Calculated properties

Calculations on Ti3TaC2N2 (R-3m) with DFT-r2SCAN yield a wavelength of the dip in reflectivity of 440 nm and a reflectance at the dip minimum of 28 %.
With DFT-r2SCAN, we obtain for ZrPd8Sn2 (C2/m) a wavelength of the dip in reflectivity of 740 nm and a reflectance at the dip minimum of 52 %.
With DFT-r2SCAN, we obtain for LaPdAuSn (P63mc) a wavelength of the dip in reflectivity of 490 nm and a reflectance at the dip minimum of 36 %.
With DFT-r2SCAN, we obtain for Ba2IrZn (Amm2) a wavelength of the dip in reflectivity of 480 nm and a reflectance at the dip minimum of 46 %.
With DFT-r2SCAN, we obtain for MgHfNiRh (F-43m) a wavelength of the dip in reflectivity of 640 nm and a reflectance at the dip minimum of 33 %.
Calculations on UOBr (R-3m) with r²SCAN+rVV10 yield a wavelength of the dip in reflectivity of 500 nm and a reflectance at the dip minimum of 9 %.
Calculations on CuAu6Zn (P4/mmm) with DFT-r2SCAN yield a wavelength of the dip in reflectivity of 500 nm and a reflectance at the dip minimum of 40 %.
With DFT-r2SCAN, we obtain for ZrPdAl5 (P4/mmm) a wavelength of the dip in reflectivity of 460 nm and a reflectance at the dip minimum of 48 %.
Calculations on TaNbMoCr (F-43m) with DFT-r2SCAN yield a wavelength of the dip in reflectivity of 600 nm and a reflectance at the dip minimum of 54 %.
With DFT-r2SCAN, we obtain for In2Ga8Al (P4/mmm) a wavelength of the dip in reflectivity of 620 nm and a reflectance at the dip minimum of 82 %.
With DFT-r2SCAN, we obtain for Mg2HfIn3 (Cmmm) a wavelength of the dip in reflectivity of 500 nm and a reflectance at the dip minimum of 59 %.
With DFT-r2SCAN, we obtain for Sc3AgN (P4/mbm) a wavelength of the dip in reflectivity of 420 nm and a reflectance at the dip minimum of 30 %.